anti-Ruddlesden-Popper Sr$_4$Sb$_2$O (space group I4/mmm) was studied in r²SCAN, where its shear modulus equals 31 GPa and its Young's modulus equals 75 GPa.
Within r²SCAN, plutonium monosilicide (PuSi) (space group Pnma) is found to have a shear modulus of 55 GPa and a Young's modulus of 133 GPa.
Within r2SCAN+rVV10, Sc$_3$MgIn (space group Cmcm) is found to have a shear modulus of 35 GPa and a Young's modulus of 88 GPa.
Y3Cu3Sb4 (space group I-43d) was studied in r2SCAN+rVV10, where its shear modulus equals 58 GPa and its Young's modulus equals 141 GPa.
Pd$_8$As$_2$P (space group C2/m) was studied in r²SCAN, where its shear modulus equals 28 GPa and its Young's modulus equals 79 GPa.
Within r²SCAN, AgCd2InS4 (space group Cm) is found to have a shear modulus of 16 GPa and a Young's modulus of 43 GPa.
Within r²SCAN, Ce3NpO8 (space group R-3m) is found to have a shear modulus of 76 GPa and a Young's modulus of 201 GPa.
Li6TlPb (space group R-3m) was studied in r2SCAN+rVV10, where its shear modulus equals 17 GPa and its Young's modulus equals 43 GPa.
Within r²SCAN, MgGa$_2$SnN$_4$ (space group I$\bar{4}$2m) is found to have a shear modulus of 84 GPa and a Young's modulus of 215 GPa.
Within r²SCAN, Pd$_{17}$In$_4$Se$_4$ (space group I4/m) is found to have a shear modulus of 35 GPa and a Young's modulus of 95 GPa.
Within r²SCAN, FeCo4 (space group I4/m) is found to have a shear modulus of 110 GPa and a Young's modulus of 279 GPa.
Within r²SCAN, InF3 (space group Cmcm) is found to have a shear modulus of 23 GPa and a Young's modulus of 52 GPa.
Ga$_4$SbAs$_3$ (space group P$\bar{4}$3m) was studied in r2SCAN+rVV10, where its shear modulus equals 43 GPa and its Young's modulus equals 107 GPa.
CaZn$_3$O$_4$ (space group Pm$\bar{3}$m) was studied in r²SCAN, where its shear modulus equals 83 GPa and its Young's modulus equals 212 GPa.
Within r2SCAN+rVV10, LiGaPo$_2$ (space group I$\bar{4}$2d) is found to have a shear modulus of 11 GPa and a Young's modulus of 28 GPa.
ScTiN$_2$ (space group R$\bar{3}$m) was studied in r2SCAN+rVV10, where its shear modulus equals 196 GPa and its Young's modulus equals 470 GPa.
Within r²SCAN, Sr$_2$FeN$_2$ (space group P$\bar{1}$) is found to have a shear modulus of 33 GPa and a Young's modulus of 87 GPa.
Within r²SCAN, arsenopyrite-type RuSbTe is found to have a shear modulus of 78 GPa and a Young's modulus of 191 GPa.
Sc$_5$HfN$_4$ (space group C2/m) was studied in r2SCAN+rVV10, where its shear modulus equals 111 GPa and its Young's modulus equals 270 GPa.
Within PBEsol, ScHf2N2 (space group Immm) is found to have a shear modulus of 114 GPa and a Young's modulus of 283 GPa.
Within r2SCAN+rVV10, Ni2Te (space group P-3m1) is found to have a shear modulus of 20 GPa and a Young's modulus of 53 GPa.
Gd$_3$Ni$_2$Ga$_9$ (space group Immm) was studied in r²SCAN, where its shear modulus equals 61 GPa and its Young's modulus equals 150 GPa.
Within r²SCAN, Ca$_7$CoNb$_8$F$_{48}$ (space group P$\bar{1}$) is found to have a shear modulus of 11 GPa and a Young's modulus of 21 GPa.
Within r²SCAN, LaB$_2$O$_4$F (space group Pbca) is found to have a shear modulus of 36 GPa and a Young's modulus of 94 GPa.